Calculated properties

When C on N's site next to Si on Al's site in wurtzite AlN (P63mc) (charge +1, spin 1/2, about Cs symmetry, nucleus: Al with 3 N at 1.87 to 1.91 Å and 1 C at 1.99 Å, 1.99 Å from the atom with the most spin, mean of 2 alike) is calculated with DD-PBE0 on HSE06 geometries, the ²⁷Al nuclear quadrupole coupling constant (NQCC) is 3.81 MHz and the site spin magnetisation (Voronoi-cell integration) is 0.012 electrons.

When ruthenium incorporated on the aluminum sublattice in alpha-alumina (charge +2, spin 3/2, about C3 symmetry, nucleus: Al with 6 O at 1.80 to 2.06 Å, 2.88 Å from the atom with the most spin, mean of 3 alike) is calculated with r2SCAN on HSE06 geometries, the ²⁷Al nuclear quadrupole coupling constant (NQCC) is -3.32 MHz and the site spin magnetisation (Voronoi-cell integration) is 0.004 electrons.